Simulation summary

When the reaction O-GaEt2* → O-GaHEt* + CH2=CH2 (β-hydride elimination; following O-H* + GaEt3 → O-GaEt2* + C2H6; the grafted Ga is bonded to one O and one OH of the surface) on α-cristobalite SiO2(101) with 4.9 single silanols per nm² (1.63 nm² cell) is calculated with transition-state theory on rev-vdW-DF2//r²SCAN+rVV10 (remark: not checked against measurements), the log10 k (k in s⁻¹) at 100 °C is -11.3, the log10 k (k in s⁻¹) at 200 °C is -6.1, the log10 k (k in s⁻¹) at 300 °C is -2.7 and the log10 k (k in s⁻¹) at 400 °C is -0.3.
When the etch step (*Si)2GeCl2 → the surface without it + GeCl2(g) (GeCl2 leaving; once the site has reacted with 1 Cl2; Ge in place of the reacting Si atom) on Si(100)-(2×1) passivated with one Cl per dimer atom (two per dimer) (1.18 nm² cell) is calculated with transition-state theory on rev-vdW-DF2//r²SCAN+rVV10 (remark: r2SCAN+rVV10 missed its lab check on barriers; includes the strain of a crowded layer), the log10 k for crossing the barrier at 25 °C (k in s⁻¹) is -2.6, the log10 k for crossing the barrier at 250 °C (k in s⁻¹) is 4.2 and the log10 k for crossing the barrier at 600 °C (k in s⁻¹) is 7.8.
We ran transition-state theory on HSE06-D3(BJ)//r²SCAN+rVV10 on the reaction H* + H* → H2(g) (recombinative desorption) at neighbouring atoms of two dimers in one row (Si-H and Si-H) on H-terminated Si(001)-(2×1) with one subsurface Ge atom directly below the reaction site (2.36 nm² cell) (remark: r2SCAN+rVV10 missed its lab check on barriers) and found that its log10 k (k in s⁻¹) at 400 °C is -2.8, its log10 k (k in s⁻¹) at 600 °C is 1.1, its log10 k (k in s⁻¹) at 800 °C is 3.6 and its log10 k (k in s⁻¹) at 1000 °C is 5.3.
We ran transition-state theory on ωB97M-V//r²SCAN+rVV10 on the reaction O-GaMe2* + H2O → O-GaMe(OH)* + CH4 (co-reactant's ligand exchange; following O-H* + GaMe3 → O-GaMe2* + CH4; the grafted Ga is bonded to one O and one OH of the surface) on hydroxylated wurtzite ZnO(0001) with 5.6 bridging OH/nm² (1.08 nm² cell) (remark: r2SCAN+rVV10 missed its lab check on barriers; the barrier may be largely the molecule's release from another site; the polar slab has an unscreened field) and found that its base-10 logarithm of the rate constant (s⁻¹) at 400 °C, with the adsorbed state as the initial state is 4.3.
When the etch step (*Ge)GeCl3 → *GeCl + GeCl2(g) (GeCl2 leaving; once the site has reacted with 2 HCl) on Ge(100)-(2×1), with one Cl on each dimer atom (1.28 nm² cell) is calculated with transition-state theory on HSE06-D3(BJ)//r²SCAN+rVV10 with a ωB97M-V cluster correction (remark: r2SCAN+rVV10 missed its lab check on barriers; includes the strain of a crowded layer), the log10 k for crossing the barrier at 25 °C (k in s⁻¹) is -4.4, the log10 k for crossing the barrier at 250 °C (k in s⁻¹) is 3.2 and the log10 k for crossing the barrier at 600 °C (k in s⁻¹) is 7.3.
We ran transition-state theory on HSE06-D3(BJ)//r²SCAN+rVV10 on the reaction NH2* + aniline → NHPh* + NH3 (surface group's replacement) on amorphous Si3N4 with 4.3 NH2 and 4.3 NH per nm² (1.16 nm² cell) (remark: not checked against measurements; a lower path may exist; its edge-sharing tetrahedra may be unusually reactive; one patch of a glass that a learned potential made) and found that its log_10 k(100 °C) for barrier crossing by the adsorbed reactant (k in s⁻¹) is -10.9, its log_10 k(200 °C) for barrier crossing by the adsorbed reactant (k in s⁻¹) is -5.9, its log_10 k(300 °C) for barrier crossing by the adsorbed reactant (k in s⁻¹) is -2.6 and its log_10 k(400 °C) for barrier crossing by the adsorbed reactant (k in s⁻¹) is -0.3.
When the reaction F* + BF2* → BF3 (ligand's removal by a reducing agent's fragment; following BF3 → BF2* + F*; the grafted B is bonded to one Ru of the surface) on Ru(0001) clean surface (1.01 nm² cell) is calculated with transition-state theory on r²SCAN+rVV10 (remark: not checked against measurements), the log10 k (k in s⁻¹) at 100 °C is 9.2, the log10 k (k in s⁻¹) at 200 °C is 9.8, the log10 k (k in s⁻¹) at 300 °C is 10.2 and the log10 k (k in s⁻¹) at 400 °C is 10.5.
We ran transition-state theory on HSE06-D3(BJ)//r²SCAN+rVV10 on the reaction GeH3* → GeH2* + H* (decomposition of an adsorbed fragment; the group's H moves to a surface Si atom that is three or more bonds from its site, and its Ge atom bonds to a surface Si atom that is bonded to its site) at the two atoms of one dimer (Si-GeH3 and Si-H) on otherwise clean Si(001)-2×1 in which one C atom sits in the nearest like top site that has no bond to the site (2.36 nm² cell) (remark: r2SCAN+rVV10 missed its lab check on barriers; a bare dimer is flat rather than buckled in some state; a higher saddle may lie on the way; a spin crossing wasn't calculated; a structure isn't fully relaxed) and found that its log10 k (k in s⁻¹) at 400 °C is 5.8, its log10 k (k in s⁻¹) at 600 °C is 7.3, its log10 k (k in s⁻¹) at 800 °C is 8.2 and its log10 k (k in s⁻¹) at 1000 °C is 8.8.
When the reaction NH2* + H2O2 → OOH* + NH3 (surface group's replacement) on amorphous Si2N2O with 1.7 NH2, 3.4 OH and 3.4 NH per nm² (1.18 nm² cell) is calculated with transition-state theory on ωB97M-V//r²SCAN+rVV10 (remark: not checked against measurements; its edge-sharing tetrahedra may be unusually reactive; one patch of a glass that a learned potential made), the base-10 logarithm of the rate constant (s⁻¹) at 300 °C, with the adsorbed state as the initial state is 4.8 and the base-10 logarithm of the rate constant (s⁻¹) at 400 °C, with the adsorbed state as the initial state is 5.7.
We ran transition-state theory on ωB97M-V//r²SCAN+rVV10 on the reaction O-H* + O-Hf(OH)3* → (O)2Hf(OH)2* + H2O (condensation; following O-H* + HfCl4 → O-HfCl3* + HCl and then O-HfCl3* + H2O → O-HfCl2(OH)* + HCl and then O-HfCl2(OH)* + H2O → O-HfCl(OH)2* + HCl and then O-HfCl(OH)2* + H2O → O-Hf(OH)3* + HCl; the grafted Hf is bonded to one O and two OH of the surface) on hydroxylated α-Al2O3(0001) with 15.3 bridging OH/nm² (1.37 nm² cell) (remark: not checked against measurements; the products lie above the transition state) and found that its log10 k (k in s⁻¹) at 100 °C is 4.8, its log10 k (k in s⁻¹) at 200 °C is 6.5, its log10 k (k in s⁻¹) at 300 °C is 7.7 and its log10 k (k in s⁻¹) at 400 °C is 8.4.
We ran transition-state theory on rev-vdW-DF2//r²SCAN+rVV10 on the reaction H2S → SH* + H* (dissociative adsorption) on Mo(110)-(2×1)-O surface (0.5 ML, threefold hollow sites) (1.12 nm² cell) (remark: r2SCAN+rVV10 missed its lab check on barriers) and found that its base-10 logarithm of the rate constant (s⁻¹) at 100 °C, with the adsorbed state as the initial state is 10.9, its base-10 logarithm of the rate constant (s⁻¹) at 200 °C, with the adsorbed state as the initial state is 11.2, its base-10 logarithm of the rate constant (s⁻¹) at 300 °C, with the adsorbed state as the initial state is 11.4 and its base-10 logarithm of the rate constant (s⁻¹) at 400 °C, with the adsorbed state as the initial state is 11.6.
When the reaction H* + H* → H2(g) (recombinative desorption) at the two atoms of one dimer (Si-H and Sn-H) on otherwise clean Si(001)-2×1 (2.36 nm² cell) is calculated with transition-state theory on RPBE//r²SCAN+rVV10 (remark: r2SCAN+rVV10 missed its lab check on barriers; the surface rearranged as it relaxed), the log10 k (k in s⁻¹) at 400 °C is 3.3, the log10 k (k in s⁻¹) at 600 °C is 5.7, the log10 k (k in s⁻¹) at 800 °C is 7.1 and the log10 k (k in s⁻¹) at 1000 °C is 8.2.
When the reaction Cl* + H* → HCl(g) (recombinative desorption) at neighbouring atoms of two dimers in one row (Si-Cl and Si-H) on H-precovered Si(001)-(2×1), reaction site excepted, with one Sb atom in the subsurface directly under the site (2.36 nm² cell) is calculated with transition-state theory on r²SCAN+rVV10 (remark: this method missed its lab check on barriers; the products lie above the transition state), the log10 k (k in s⁻¹) at 400 °C is -0.7, the log10 k (k in s⁻¹) at 600 °C is 2.6, the log10 k (k in s⁻¹) at 800 °C is 4.6 and the log10 k (k in s⁻¹) at 1000 °C is 6.1.
When the reaction O-H* + Si(nPr)Cl3 → O-Si(nPr)Cl2* + HCl (first ligand exchange) on hydroxylated monoclinic HfO2(-111) with 2.3 terminal and 2.3 bridging OH/nm² (1.31 nm² cell) is calculated with transition-state theory on rev-vdW-DF2//r²SCAN+rVV10 (remark: r2SCAN+rVV10 missed its lab check on barriers; a lower path may exist), the log10(k/s⁻¹) from the start of the reaction path at 100 °C is 6.4, the log10(k/s⁻¹) from the start of the reaction path at 200 °C is 7.7, the log10(k/s⁻¹) from the start of the reaction path at 300 °C is 8.5 and the log10(k/s⁻¹) from the start of the reaction path at 400 °C is 9.0.
When the reaction O-H* + HfCl4 → O-HfCl3* + HCl (first ligand exchange) on hydroxylated hexagonal La2O3(0001) surface with 10.0 OH/nm² (1.20 nm² cell) is calculated with transition-state theory on ωB97M-V//r²SCAN+rVV10 (remark: r2SCAN+rVV10 missed its lab check on barriers; a higher saddle may lie on the way; a lower path may exist; other bonds change too; the saddle may be that of another motion), the base-10 logarithm of the rate constant (s⁻¹) at 100 °C, with the adsorbed state as the initial state is -14.5, the base-10 logarithm of the rate constant (s⁻¹) at 200 °C, with the adsorbed state as the initial state is -8.7, the base-10 logarithm of the rate constant (s⁻¹) at 300 °C, with the adsorbed state as the initial state is -5.0 and the base-10 logarithm of the rate constant (s⁻¹) at 400 °C, with the adsorbed state as the initial state is -2.3.
When the reaction H* + H* → H2(g) (recombinative desorption) at the two atoms of one dimer (Ge-H and Sn-H) on otherwise Cl-covered Ge(001)-2×1 (2.56 nm² cell) is calculated with transition-state theory on rev-vdW-DF2//r²SCAN+rVV10 (remark: r2SCAN+rVV10 missed its lab check on barriers; the surface rearranged as it relaxed), the log10 k (k in s⁻¹) at 300 °C is 1.5, the log10 k (k in s⁻¹) at 400 °C is 3.3 and the log10 k (k in s⁻¹) at 500 °C is 4.7.
We ran transition-state theory on r²SCAN+rVV10 on the reaction AsH3(g) → AsH2* + H* (dissociative adsorption) at the two atoms of one dimer (bare Si and bare Si) on adsorbate-free Si0.75Ge0.25(001)-(2×1) (2.41 nm² cell) (remark: this method missed its lab check on barriers; one random arrangement of the alloy) and found that its base-10 logarithm of the rate constant (s⁻¹) at 1000 °C, with the adsorbed state as the initial state is 10.4.